Computed values

Compound & Symmetry & System & Method & Remark & Ionization energy [eV] \\
\hline
SrMg$_2$P$_2$(11$\bar{2}$0) surface & P$\bar{3}$m1, trigonal & 8.6 Å thick & PBEsol & - & 4.31 \\
SrMoO4 & P21/c & (001) surface, 10.5 Å film & HISS & - & 9.06 \\
Ga$_5$P$_4$Sb(100) surface & I$\bar{4}$, tetragonal & 13.2 Å thick & HSE06 & - & 5.06 \\
PtSe2Br2 & C2/m & sheet, 3 layers & HLE17 & - & 7.64 \\
CuAsO$_4$(110) surface & I4$_1$md, tetragonal & 9.0 Å thick & v2-sregTM & - & 7.64 \\
monoclinic Mo2SSeTe2 & Cm & two-dimensional (2D) nanosheet, 4-layer-thick film & HSE06+D3 & doubtful & 5.45 \\
Cs$_2$PuO$_2$Cl$_4$ (dicesium plutonyl tetrachloride) & C2/m, monoclinic & (001) face, 11.8 Å thick & HSE06 & - & 7.62 \\
GaTaO$_4$ (gallium orthotantalate) & C2/m, monoclinic & (100) face, 18.0 Å thick & mTASK & - & 4.34 \\
ZnSnF6 & R-3 & (10-10) surface, 7.6 Å film & sX-LDA & - & 10.76 \\
Ag$_2$GeS$_3$(010) surface & Cc, monoclinic & 18.1 Å thick & HSEsol & - & 6.46 \\
Pb$_3$SnSSe$_3$(010) surface & Cm, monoclinic & 4.2 Å thick & r²SCAN & - & 4.88 \\
As$_2$O$_3$ (diarsenic trioxide) & - & ultrathin sheet & HSE06 & - & 6.80 \\
Rb$_2$MoO$_2$S$_2$(001) surface & C2/c, monoclinic & 12.7 Å thick & r2SCAN+SOC & - & 5.93 \\
CaHI (calcium hydride iodide) & P4/nmm, tetragonal & ultrathin sheet, 2L & PBEsol+D3(BJ) & - & 6.49 \\
MgHN(110) surface & Ama2, orthorhombic & 7.0 Å thick & LAK & - & 4.86 \\
CsRb$_2$MgBr$_5$(100) surface & Immm, orthorhombic & 10.5 Å thick & LDA & - & 5.48 \\
Hg$_5$S$_2$Se$_2$Te(100) surface & I$\bar{4}$m2, tetragonal & 4.3 Å thick & HSE06 & - & 5.59 \\
AuBiO$_2$(010) surface & P2$_1$/m, monoclinic & 10.9 Å thick & r²SCAN & - & 5.19 \\
SrCaMgP$_2$ & - & film with its surfaces parallel to the (110) planes, around 8 Å in thickness, indices relative to the ordered structure's axes, outermost Ca exchanged for Cd & HSE06 & - & 4.20 \\
Li3NbO4 & I4/mmm & (100) surface, 6.1 Å film & r²SCAN & - & 6.27 \\
Al2GeTe & I-42d & (110) surface, 19.0 Å film & r²SCAN & - & 5.04 \\
NaGeBiTe3 & P3m1 & (11-20) surface, 8.6 Å film & HSE06 & - & 4.84 \\
LiNbO3-type magnesium metastannate(11$\bar{2}$0) surface & - & 10.5 Å thick & PBEsol & - & 6.83 \\
CsRbLa2O4 & P-6m2 & (11-20) surface, 5.6 Å film & PBEsol & - & 2.44 \\